First-principles data

compound, space group, case, functional, remark, result
monoclinic K2BaYSe3I, P21/m, -, "Meep, on r2SCAN with the gap of HSE06", -, extinction ratio of the wire-grid polariser at a wavelength of 193 nm 53.1 dB; WGP transmission T (λ = 193 nm) 28 %
cubic KTaSb2O6, Pa-3, "gap: HSE06, wavelength: 193, period: 100, width: 30, height: 150", "Meep, on r2SCAN+U with the gap of HSE06", -, extinction ratio of the wire-grid polariser at a wavelength of 193 nm 37.4 dB; WGP transmission T (λ = 193 nm) 28 %
Cu3Ti2Nb2O12, Pn-3, -, "Meep, on r2SCAN+U with the gap of HSE06", -, extinction ratio of the wire-grid polariser at a wavelength of 193 nm 26.7 dB; WGP transmission T (λ = 193 nm) 28 %
rhombohedral Hf3CN, R3m, "gap: HSE06, wavelength: 193, period: 100, width: 30, height: 150", "Meep, on PBEsol", -, extinction ratio of the wire-grid polariser at a wavelength of 193 nm 27.7 dB; WGP transmission T (λ = 193 nm) 28 %
La2Pd15Au2, R-3m, -, "Meep, on r2SCAN", -, extinction ratio of the wire-grid polariser at a wavelength of 193 nm 8.3 dB; WGP transmission T (λ = 193 nm) 22 %
trigonal CaAl2C2, P-3m1, "gap: HSE06, wavelength: 193, period: 100, width: 30, height: 150", an index that was given by hand, with an index that was given by hand, extinction ratio of the wire-grid polariser at a wavelength of 193 nm 41.8 dB; WGP transmission T (λ = 193 nm) 27 %; film n at 193 nm 2.28; Im(ñ) of the film at 193 nm 1.10
rhombohedral Cs4Dy3BiS8, R-3m, -, "Meep, on r2SCAN with the gap of HSE06", -, extinction ratio of the wire-grid polariser at a wavelength of 193 nm 35.6 dB; WGP transmission T (λ = 193 nm) 29 %
CaGeN2, I-42d, -, "Meep, on r2SCAN with the gap of HSE06", -, extinction ratio of the wire-grid polariser at a wavelength of 193 nm 37.7 dB; WGP transmission T (λ = 193 nm) 18 %
orthorhombic AuO, Pbcn, -, "Meep, on r2SCAN with the gap of HSE06", -, extinction ratio of the wire-grid polariser at a wavelength of 193 nm 28.9 dB; WGP transmission T (λ = 193 nm) 28 %
Tl2AgBrCl2, Cmmm, "gap: G0W0, wavelength: 193, period: 100, width: 30, height: 150", "Meep, on r2SCAN with the gap of G0W0 from r2SCAN", -, extinction ratio of the wire-grid polariser at a wavelength of 193 nm 36.4 dB; WGP transmission T (λ = 193 nm) 24 %
rhombohedral SrBi2O4, R-3m, -, "Meep, on r2SCAN with the gap of HSE06", -, extinction ratio of the wire-grid polariser at a wavelength of 193 nm 37.0 dB; WGP transmission T (λ = 193 nm) 29 %
orthorhombic Ca6MgPd2, Immm, -, "Meep, on r2SCAN", -, extinction ratio of the wire-grid polariser at a wavelength of 193 nm 3.3 dB; WGP transmission T (λ = 193 nm) 16 %
orthorhombic cupric chromate, Cmcm, -, "Meep, on r2SCAN+U with the gap of HSE06", -, extinction ratio of the wire-grid polariser at a wavelength of 193 nm 36.1 dB; WGP transmission T (λ = 193 nm) 27 %
tetragonal lanthanum oxytelluride, I4/mmm, "gap: HSE06, wavelength: 193, period: 100, width: 30, height: 150", an index that was given by hand, with an index that was given by hand, extinction ratio of the wire-grid polariser at a wavelength of 193 nm 62.9 dB; WGP transmission T (λ = 193 nm) 28 %; film n at 193 nm 2.21; Im(ñ) of the film at 193 nm 1.18
tetragonal PrBr2, I4/mmm, -, "Meep, on r2SCAN", -, extinction ratio of the wire-grid polariser at a wavelength of 193 nm 35.1 dB; WGP transmission T (λ = 193 nm) 19 %
Ni2MnS3, R3m, -, "Meep, on r2SCAN with the gap of HSE06", -, extinction ratio of the wire-grid polariser at a wavelength of 193 nm 37.2 dB; WGP transmission T (λ = 193 nm) 26 %
monoclinic Ni3Rh8, C2/m, -, "Meep, on r2SCAN", -, extinction ratio of the wire-grid polariser at a wavelength of 193 nm 9.6 dB; WGP transmission T (λ = 193 nm) 26 %
orthorhombic LiGe3N4, Pca21, -, "Meep, on r2SCAN+rVV10 with the gap of HSE06", -, extinction ratio of the wire-grid polariser at a wavelength of 193 nm 32.6 dB; WGP transmission T (λ = 193 nm) 20 %
tetragonal Er4Al, I4/mmm, -, "Meep, on r2SCAN", -, extinction ratio of the wire-grid polariser at a wavelength of 193 nm 10.5 dB; WGP transmission T (λ = 193 nm) 23 %
cubic CaSe2, Pa-3, "gap: HSE06, wavelength: 193, period: 100, width: 30, height: 150", an index that was given by hand, with an index that was given by hand, extinction ratio of the wire-grid polariser at a wavelength of 193 nm 37.1 dB; WGP transmission T (λ = 193 nm) 27 %; film n at 193 nm 2.33; Im(ñ) of the film at 193 nm 1.04
monoclinic InSb3O6, P21/c, "gap: G0W0, wavelength: 193, period: 100, width: 30, height: 150", "Meep, on r2SCAN+rVV10 with the gap of G0W0 from r2SCAN", -, extinction ratio of the wire-grid polariser at a wavelength of 193 nm 32.1 dB; WGP transmission T (λ = 193 nm) 26 %
triclinic Ga11Ti2V11O48, P1, "gap: HSE06, wavelength: 193, period: 100, width: 28, height: 150", "Meep, on r2SCAN with the gap of HSE06", -, extinction ratio of the wire-grid polariser at a wavelength of 193 nm 45.5 dB; WGP transmission T (λ = 193 nm) 33 %